Calculated properties

Q: What does r²SCAN ΔSCF on HSE06 geometries give for the mean line of the regular As atoms inside the InAs in a stack of In-terminated InAs(001)/HfO2 heterostructure (remark: one small model of the interface)?
A: The ΔEB(As 3d) relative to AsH3(g) (solid from E_VBM of InAs, gas from E_vac) is -8.55 eV.

Q: What does r2SCAN meta-GGA give for a Zn atom (bonded to 5 O; to 4 O without the defect; 3.87 Å from the defect) at an O vacancy (charge 0; the missing O was bonded to 1 In and 3 Zn; nearest metals In at 1.9 Å, Zn at 2.0 Å, Zn at 2.5 Å, Zn at 2.6 Å and Zn at 3.3 Å) in amorphous InZnO_x (In/Zn = 1/2) (remark: such values missed their lab check; a learned potential made the glass; the structure isn't a minimum in HSE06; includes a lasting rearrangement of the glass)?
A: The nuclear quadrupole coupling constant C_Q of ⁶⁷Zn is 9.7 MHz and the quadrupolar asymmetry is 0.24.

Task: estimate the r²SCAN+rVV10 result for a freestanding HfO2 membrane with (010) faces and 4 cation layers, derived from the centrosymmetric Pbcn polymorph (indexed on a 4.9 × 5.7 × 5.2 Å cell, bare) (remark: not checked against measurements; the k-mesh can miss a band edge).
Answer: bulk-referenced electron affinity (average of the two surfaces) 2.51 eV

Q: What does PBE0-D3(BJ) give for the gas-phase reaction RuO2 → RuO + O?
A: The Ru-L bond length in the reactant (L = leaving ligand, bound through O) is 1.661 Å, the sum of Wiberg-Mayer bond orders to the leaving ligand is 1.64, the relaxed bond stiffness (inverse compliance) of the bond being cleaved is 803 N/m, the net Bader charge on the leaving group in the reactant is -0.78 e and the De to unrelaxed fragments is 494 kJ mol⁻¹.

Task: estimate the LAK on r²SCAN geometries result for a Zn atom (bonded to 4 O; 3.02 Å from the defect) at an O vacancy holding two H (charge 0; as two H on metals; the missing O was bonded to 2 In and 1 Ga; nearest metals Ga at 1.7 Å, In at 2.0 Å, In at 2.4 Å, Ga at 3.3 Å and Zn at 3.8 Å) in amorphous InGaZnO4 of low density (4.75 g/cm³) (remark: such values missed their lab check; a learned potential made the glass).
Answer: nuclear quadrupole coupling constant C_Q of ⁶⁷Zn 31.4 MHz

Q: What does r2SCAN meta-GGA give for a Zn atom (bonded to 4 O; 3.96 Å from the defect) at interstitial H (charge +1; as a hydroxyl; nearest metals Zn at 2.5 Å, In at 2.5 Å, Zn at 2.8 Å, In at 2.8 Å and Zn at 2.8 Å) in amorphous In-Ga-Zn oxide (In:Ga:Zn = 1:3:6) (remark: such values missed their lab check; a learned potential made the glass)?
A: The nuclear quadrupole coupling constant C_Q of ⁶⁷Zn is 23.2 MHz and the quadrupolar asymmetry is 0.70.

Task: estimate the HISS result for interstitial O in amorphous In2O3 (at a site where it rests at charge 0 as a peroxide ion, with O bonded to In at 2.21 Å, In at 2.45 Å, In at 2.57 Å, and O bonded to In at 2.18 Å, In at 2.23 Å, Fermi level at the conduction band minimum, against ½O2) (remark: a learned potential made the glass; not checked against measurements, and a related check on crystals missed; a single hole may be bound too weakly; one site in one model; a lower form of another sort isn't counted).
Answer: defect formation energy, q = -1 0.01 eV

Task: estimate the r²SCAN+rVV10 with HSE06 band edges + a hydrogenic model with r²SCAN's band mass result for a B-on-Cd substitution in wurtzite cadmium(II) selenide in P63mc (in the growth that favours it most, with chemical potentials relative to the elements of -0.15 eV for B and -1.13 eV for Cd) (remark: not checked against measurements).
Answer: defect formation energy at the valence band maximum (q = 0) 1.93 eV

Task: estimate the DFT (PBEsol) result for AlN in the NaCl (B1) structure with 12.5% zirconium on the metal sites and compensating metal vacancies on 4.17% of them (stress-free, one quasi-random Al40Zr6N48 cell) (remark: the same calculation in HSE06 missed its lab check).
Answer: calculated electronic band gap (counting any defect levels) 1.91 eV

Q: What does ωB97M-V//ωB97X-D3(BJ) give for the gas-phase abstraction Ir(acac)(CO)2 + CH3 → Ir(CH3C(O)CHC(CH2)O)(CO)2 + CH4 (acac: acetylacetonate) (remark: this method missed its lab check on activation energies)?
A: The enthalpy of activation at 298 K (doublet pathway, from separated reactants) is 39.1 kJ mol⁻¹.

Q: What does r²SCAN+rVV10 give for the band of the symmetric C-H stretch of CH3 bonded to Si (3 modes per cell) at the reacting site after the step C-H* + SiMe3(NMe2) → C-SiMe3* + HNMe2 on hydrogen-terminated diamond (111) surface with one H on each surface C (0.9 nm² cell) (remark: not checked against measurements; the product may have lower forms)?
A: The IR intensity per cell from the dynamic dipole normal to the surface is 17 km/mol.

Task: estimate the PBE0-D3(BJ)//ωB97X-D3(BJ) result for the gas-phase ion-pair formation e⁻ + ZrCl2(NEtMe) → ZrCl(NEtMe)⁺ (rearranged) + Cl⁻ + e⁻ (remark: not checked against measurements).
Answer: reaction threshold energy from thermochemistry at 0 K 7.66 eV